Computed values

Al2Co3Ti (space group No. 65), Va_Al^{×} (site 2 of 3), supercell size: 36 atoms, reference: pure elements by GGA-PBEsol -> E_form 2.99 eV
C2MoTa2V (space group No. 156), neutral vanadium on the Mo site, supercell size: 24 atoms, reference: pure elements by r²SCAN -> E_form -0.46 eV